First-principles data

We ran HISS on an As vacancy defect neighboring Si replacing Ga in zinc-blende GaAs (total magnetization (μB): 0 for q = 0, 1 for q = -1) (remark: the same atoms are lower as another defect) and found that its ΔQ (0/-1) is 5.07 amu^½ Å and its maximum atomic displacement between charge states 0 and -1 is 0.56 Å.

When aqueous-phase [MoO(OH)2(H2O)3]+ (distorted octahedral, S = 1/2) is calculated with ωB97M-V/SMD//B3LYP-D4 with no outer waters, the IAO charge on Mo is 1.82 e, the average IAO charge per water ligand is 0.18 e, the average IAO charge per hydroxide ligand is -0.41 e, the q_IAO(O_oxo) is -0.54 e, the most positive IAO partial charge among the hydrogen atoms is 0.450 e and the Mo spin population is 0.99.

When a Cl atom (in CH3AlCl; bonded to Al) of reacted AlMe2Cl (split into CH3AlCl (on Ir and O) and CH3 (on O)) on Ir(111), with a quarter layer of O in fcc hollows (2×2) (coverage 0.98 per nm²) is calculated with RPBE ΔSCF on r2SCAN+rVV10 geometries (remark: its lab check passed, but had no case like this; other products may be lower), the Cl 2p3/2 XPS peak position on a Fermi-referenced binding-energy scale calibrated with one measured line is 198.50 eV.

When beta-WB (Cmcm) is calculated with r2SCAN + Boltzmann transport (remark: this method missed its lab check), the phonon-limited electrical resistivity along a at 295 K is 16.3 μΩ·cm, the electron-phonon resistivity at 295 K along [010] is 12.1 μΩ·cm, the c-axis phonon-limited resistivity at 295 K is 11.2 μΩ·cm and the direction-averaged phonon-limited resistivity at 295 K is 12.9 μΩ·cm.

When the reaction HfCp(OMe)3 → Hf(OMe)3* + C5H5* (HfCp(OMe)3 = (cyclopentadienyl)trimethoxohafnium) on clean Co(0001) surface (in-plane cell area 0.84 nm², pressure of the gas 10 Pa) is calculated with transition-state theory on r2SCAN+rVV10 (remark: this method missed its lab check on sticking probabilities; crowded by its periodic images; the saddle covers only part of the step; the saddle may be that of another motion; with estimated vibrations), the lg(A/s⁻¹) for the forward reaction of the adsorbed reactant, T = 250 °C is 12.2 and the log k (base 10, k in s⁻¹) for the surface reaction from the adsorbed state at 250 °C is 6.1.

We ran RPBE ΔSCF on r2SCAN+rVV10 geometries on an O atom (bonded to 2 H, and to Si of the surface) of intact adsorbed H2O on clean CoSi2(111) with the surface stacking sequence Si/Co/Si (coverage = 0.91/nm2) (remark: its lab check passed, but had no case like this) and found that its O 1s XPS peak position on a Fermi-referenced binding-energy scale calibrated with one measured line is 534.02 eV.

We ran a collision-limit estimate on ωB97M(2)//PBE0-D3(BJ) on the gas-phase reaction Fe(iPr-amd)2 → Fe(iPr-amd) + iPr-amd (iPr-amd: N,N'-diisopropylacetamidinato) (remark: not checked against measurements; a ground state's spin is unsure) and found that its log₁₀ of the upper-bound high-pressure-limit rate coefficient in s⁻¹ at 200 °C is -25.6, its log₁₀ of the upper-bound high-pressure-limit rate coefficient in s⁻¹ at 300 °C is -17.4 and its log₁₀ of the upper-bound high-pressure-limit rate coefficient in s⁻¹ at 400 °C is -11.6.

When a Sn-vacancy complex in diamond cubic Si (Fd-3m, cubic) (charge +1, spin 1/2, about C2h symmetry, nucleus: Si with 3 Si at 2.34 to 2.39 Å and 1 Sn at 2.89 Å, 3.86 Å from the atom with the most spin, mean of 4 alike) is calculated with PBEsol on HSE06 geometries (remark: sensitive to the k-mesh), the site spin magnetisation (Voronoi-cell integration) is 0.041 electrons.